First-principles data

Q: What does LAK on r2SCAN geometries give for an O atom (bonded to 2 Ga and 1 Zn; 2.75 Å from the defect) at interstitial H (charge +1; as a hydroxyl; nearest metals Ga at 2.3 Å, Ga at 2.7 Å, Zn at 2.7 Å, In at 2.8 Å and Zn at 3.0 Å) in amorphous InGaZnO4 (cooled at 270 K/ps) (remark: such values missed their lab check; a learned potential made the glass)?
A: The C_Q(¹⁷O) is 3.43 MHz.